Calculated properties

RPBE//rev-vdW-DF2 predicts that the elementary step HCOOH* → HCOO* + H* on Ru(0001) precovered with 1.9 cyclopentadienyl groups per nm² (A = 1.59 nm²) (remark: any barrier to entering the layer is left out) has an apparent activation energy relative to the gas-phase reactant of 0.25 eV.

rev-vdW-DF2 predicts that the decomposition of surface-bound NH<sub>3</sub> to surface-bound NH<sub>2</sub> and H on Mo(321) with 3.0 coadsorbed (CH<sub>3</sub>)<sub>3</sub>CN per nm² (A = 1.67 nm²) (remark: this method missed its lab check on clean surfaces' barriers; the layer has a lower arrangement that the search missed; counts from the reactant's rearranged layer; the top may be too high, as its layer is in a higher form than the reactant's; the search may have missed a lower arrangement of the layer; any barrier to entering the layer is left out) has an apparent activation energy relative to the gas-phase reactant of -0.28 eV.

RPBE//rev-vdW-DF2 gives Cl loss from TiCl<sub>4</sub>* to give TiCl<sub>3</sub>* and Cl* on the Al-terminated (110) facet of Al<sub>3</sub>Ti already carrying 17.9 Ti adatoms per nm² (A = 1.4 nm²) (remark: the surface itself rearranges) an apparent activation energy relative to the gas-phase reactant of -5.04 eV and a transition-state destabilization relative to the clean surface, both energies referenced to the gas (positive = less stable) of -4.38 eV.

optB88-vdW//rev-vdW-DF2 gives the decomposition of surface-bound HCOOH to surface-bound CHOH and O on Rh(111) with 3.0 coadsorbed PF<sub>3</sub> per nm² (A = 1.01 nm²) (remark: the same calculation in rev-vdW-DF2 missed its lab check on clean surfaces' barriers; the barrier may be too high, as the path starts above the reactants' lowest state; any barrier to entering the layer is left out) an apparent activation energy relative to the gas-phase reactant of 0.17 eV.

r2SCAN+rVV10//rev-vdW-DF2 predicts that Cl loss from SiHCl<sub>3</sub>* to give SiHCl<sub>2</sub>* and Cl* on the Si-terminated (10-12) facet of TaSi<sub>2</sub> already carrying 6.5 I adatoms per nm² (A = 1.53 nm²) (remark: the same calculation in rev-vdW-DF2 missed its lab check on clean surfaces' barriers; the surface itself rearranges; the layer rearranges into a higher form than its reference, and a lower one may exist; the search may have missed a lower arrangement of the layer) has an apparent activation energy relative to the gas-phase reactant of 2.77 eV.

optB88-vdW//rev-vdW-DF2 predicts that the reaction Ir(EtCp)(chd)* → Ir(EtCp)* + chd* on Ir(211) precovered with 7.7 NH per nm² (1.82 nm² cell, chd: 1,3-cyclohexadiene) (remark: the same calculation in rev-vdW-DF2 missed its lab check on clean surfaces' barriers; the barrier may be too high, as the path starts above the reactants' lowest state) has an apparent activation energy relative to the gas-phase reactant of -0.77 eV.

RPBE//rev-vdW-DF2 gives the reaction TiCpCl3* → TiCpCl2* + Cl* on Si-terminated C54-TiSi2(111) precovered with 3.7 N(CH3)2 per nm² (1.36 nm² cell) (remark: the layer rearranges into a higher form than its reference, and a lower one may exist) an apparent activation energy relative to the gas-phase reactant of 1.56 eV.

RPBE//rev-vdW-DF2 gives the reaction SiH3N(CH3)2* → SiH2N(CH3)2* + H* on Ni/Si-terminated NiSi(111) precovered with 0.6 iPr-dad per nm² (1.54 nm² cell, iPr-dad: 1,4-diisopropyl-1,4-diazabutadiene) an apparent activation energy relative to the gas-phase reactant of 0.14 eV.

rev-vdW-DF2 gives the reaction HI* → H* + I* on Al-terminated γ-TiAl(110) precovered with 7.3 I per nm² (A = 1.37 nm²) (remark: this method missed its lab check on clean surfaces' barriers; the layer has a lower arrangement that the search missed; the surface itself rearranges; counts from the reactant's rearranged layer; the search may have missed a lower arrangement of the layer; may include a further rebuilding of the surface) an apparent activation energy relative to the gas-phase reactant of 0.14 eV.

r2SCAN+rVV10//rev-vdW-DF2 predicts that the decomposition of surface-bound SiH<sub>2</sub>I<sub>2</sub> to surface-bound SiH<sub>2</sub>I and I on Si-terminated IrSi(011) (b < a < c) bearing an Cl precoverage of 8.9 per nm² (A = 1.57 nm²) (remark: the same calculation in rev-vdW-DF2 missed its lab check on clean surfaces' barriers; any barrier to entering the layer is left out; DFT didn't follow the whole path) has an apparent activation energy relative to the gas-phase reactant of 0.14 eV.

rev-vdW-DF2 predicts that AlH(CH<sub>3</sub>)<sub>2</sub>* → Al(CH<sub>3</sub>)<sub>2</sub>* + H* on Br-precovered Al/Sc-terminated Al<sub>3</sub>Sc(111) (8.6 Br/nm²) (A = 1.16 nm²) (remark: this method missed its lab check on clean surfaces' barriers; the saddle has no imaginary mode on a rigid slab; any barrier to entering the layer is left out) has an apparent activation energy relative to the gas-phase reactant of -0.81 eV.

RPBE//rev-vdW-DF2 predicts that SiBr<sub>2</sub>Cl<sub>2</sub>* → SiBrCl<sub>2</sub>* + Br* on Si-terminated ZrSi<sub>2</sub>(021) (c < a < b) (remark: DFT didn't follow the whole path) has an apparent activation energy relative to the gas-phase reactant of 0.86 eV.

rev-vdW-DF2 predicts that the reaction AlH3(N(CH3)3)* → AlH3* + N(CH3)3* on Al/Ni-terminated NiAl(110) precovered with 2.4 dmap per nm² (1.64 nm² cell, dmap: 1-dimethylamino-2-propoxide) (remark: this method missed its lab check on clean surfaces' barriers; the layer has a lower arrangement that the search missed; the barrier may be far too high, as the path may not begin at the reactant's lowest pose; any barrier to entering the layer is left out) has an apparent activation energy relative to the gas-phase reactant of -0.85 eV.

optB88-vdW//rev-vdW-DF2 predicts that the reaction Al(EtCp)(CH3)2* → Al(CH3)2* + (EtCp)* on Al-terminated Ni2Al3(10-11) (remark: the same calculation in rev-vdW-DF2 missed its lab check) has an apparent activation energy relative to the gas-phase reactant of -1.83 eV.

optB88-vdW//rev-vdW-DF2 predicts that the reaction SiH3N(CH3)2* → N(CH3)2* + SiH3* on Si-terminated MnP-type RhSi(011) (axes b < a < c) precovered with 10.1 F per nm² (A = 1.58 nm²) (remark: the same calculation in rev-vdW-DF2 missed its lab check on clean surfaces' barriers; the layer has a lower arrangement that the search missed; the barrier may be far too high, as the path may not begin at the reactant's lowest pose; the surface itself rearranges; counts from the reactant's rearranged layer; the top may be too high, as its layer is in a higher form than the reactant's; may include a further rebuilding of the surface; any barrier to entering the layer is left out; only an estimate, as no saddle converged; further bonds break past the saddle) has an apparent activation energy relative to the gas-phase reactant of -0.75 eV.

rev-vdW-DF2 predicts that WOF<sub>4</sub>* dissociation into WOF<sub>3</sub>* and F* on the Si-terminated (112) surface of tetragonal WSi<sub>2</sub> with 12.1 preadsorbed O atoms per nm² (A = 1.24 nm²) (remark: this method missed its lab check on clean surfaces' barriers; the barrier may be too high, as the path starts above the reactants' lowest state; the surface itself rearranges; the layer rearranges into a higher form than its reference, and a lower one may exist; may include a further rebuilding of the surface; DFT didn't follow the whole path; an earlier saddle may be higher) has an apparent activation energy relative to the gas-phase reactant of 0.45 eV.